Computed values

B3LYP-D4/C-PCM predicts that the first intermediate in the aqueous cleavage of the Ge-O bond of GeF3-OSiH3 (a cluster model of SiGe's oxide) by HF with H3O⁺ (3 further explicit waters, etchant at 1 mol/L, its parts already together, associative path; at this point: adduct) has a d(Ge–O) for the bond to the leaving group of 1.790 angstrom. DFT-r2SCAN predicts that Nᵢ in GaN (net spin moment: 1 μB for charge 0, 0 μB for charge -1) (remark: this method missed its lab check) has an acceptor ionization energy (-1/0) of 2.05 eV and a trap depth E_c − E_t (-1/0) of 0.31 eV. transition-state theory on HSE06-D3(BJ)//r2SCAN+rVV10 gives bis(ethylcyclopentadienyl)ruthenium adsorbed on a full inhibitor layer of butylphosphonic acid (bound by BuPO3H2 + OH* → PC4H10O3* + H2O; 4.5 per nm²), less one molecule per cell, on hydroxylated m-ZrO₂(-111) slab carrying 4.5 bridging OH per nm² (lateral cell area: 1.33 nm²) (remark: not checked against measurements; the reference layer relaxed to a lower form; with estimated vibrations) an Arrhenius activation energy of molecular desorption at 250 °C of 0.86 eV, a lg(k_des/s⁻¹), molecular desorption, T = 150 °C of 8.0, a lg(k_des/s⁻¹), molecular desorption, T = 250 °C of 10.0 and a lg(k_des/s⁻¹), molecular desorption, T = 350 °C of 11.3. r2SCAN+rVV10 gives a 3-atom Cu cluster on Si(100)-(2×1):F with one F on each dimer atom (lowest energy found, reactions with the surface allowed) (remark: an atom lies within the surface; it reacts with the surface, and a lower structure may well be missing) a minimum Cu–Cu distance within the cluster of 2.33 angstrom, a shortest bond length to surface F of 2.12 angstrom, a μ_spin(cluster), Hirshfeld of 0.3 μB and an adhesion energy from a single-point free-cluster reference at the supported geometry (positive if bound) of 5.13 eV. HSE06 on r2SCAN geometries predicts that an O atom (bonded to 1 In and 3 Zn; 3.12 Å from the defect) at an O vacancy (charge 0; the missing O was bonded to 4 Zn; nearest metals Zn at 1.7 Å, Zn at 1.8 Å, Zn at 2.0 Å, Zn at 2.1 Å and Zn at 2.8 Å) in In-Ga-Zn oxide (amorphous, 1:1:4 metal atomic ratio) (remark: such values missed their lab check; a learned potential made the glass) has a C_Q(¹⁷O) of -3.10 MHz. scalar-relativistic MP2 predicts that the argon–titanium neutral-atom pair in isolation (lowest-energy spin-unrestricted solution found) (remark: unlike r2SCAN's) has a number of unpaired electrons (n_α − n_β) at r = 0.8 Å of 0.00, a number of unpaired electrons (n_α − n_β) at r = 1.1 Å of 2, a number of unpaired electrons (n_α − n_β) at r = 1.8 Å of 2, a number of unpaired electrons (n_α − n_β) at r = 2 Å of 2, a number of unpaired electrons (n_α − n_β) at r = 2.2 Å of 2 and a number of unpaired electrons (n_α − n_β) at r = 2.4 Å of 2. rev-vdW-DF2//r2SCAN+rVV10 gives the reaction HfCl4 → HfCl3* + Cl* at a full inhibitor layer of acetylacetone (enol) (bound by Hacac → C5H7O2* + ½ H2; 2.4 per nm²) on bare platinum(111) (lateral cell area: 1.67 nm²) (remark: not checked against measurements) a ΔE‡ relative to the separated reactants of -0.04 eV, a ΔE‡ (from the adsorbed state) of 0.78 eV, a ΔE_TS, inhibited minus uninhibited surface, each at its best site of 1.16 eV and an energy change of reaction from isolated reactants to adsorbed products of -0.27 eV. ωB97M-V//r2SCAN+rVV10 gives Zr(NMe2)4 adsorbed on bare Si0.5Ge0.5(100), with buckled dimers (p(2×2)) (coverage 0.82 per nm², intact) (remark: the same calculation in r2SCAN+rVV10 missed its lab check; one random arrangement of the alloy) an adsorption energy, negative when adsorption is favourable of -4.63 eV. PBE0-D3(BJ)//ωB97X-D3(BJ) gives the gas-phase ion-pair formation e⁻ + BH2(OSiMe3) → BH(OSiMe3)⁺ + H⁻ + e⁻ (remark: not checked against measurements) a 0 K thermochemical limit for the reaction of 9.28 eV. DFT-HSE06 predicts that Al,Si-codoped m-Hf₀.₅Zr₀.₅O₂ (P21/c), 6.25% Al and 3.12% Si per cation site, compensating V_O on 1.56% of O sites (fully relaxed Zr₁₅Hf₁₄Al₂SiO₆₃ supercell, one special quasi-random structure) (remark: not checked against measurements) has a computed band gap (counting any defect levels) of 5.49 eV. DD-PBE0 gives a peroxide defect (q = +2) formed by hole self-trapping in amorphous In-Ga oxide with In:Ga = 2:1 (residing within a few Å of an O atom with states at the top of the valence band, original first shell: 2 Ga at 1.86 and 1.87 Å, 1 In at 2.15 Å) (remark: a learned potential made the glass; not checked against measurements, and a related check on crystals missed; a single hole may be bound too weakly; one site in one model; includes a lasting rearrangement of the glass) an effective two-electron correlation energy (U_eff) of -0.87 eV. a collision-limit estimate on ωB97M-V//PBE0-D3(BJ) predicts that the gas-phase reaction ScCp2(OSiMe3) → ScCp2 + OSiMe3 (remark: not checked against measurements; unsure, as CCSD(T) disagrees) has a log10 of an upper bound on the high-pressure rate constant in s⁻¹ at 200 °C of -36.4, a log10 of an upper bound on the high-pressure rate constant in s⁻¹ at 300 °C of -26.5 and a log10 of an upper bound on the high-pressure rate constant in s⁻¹ at 400 °C of -19.6.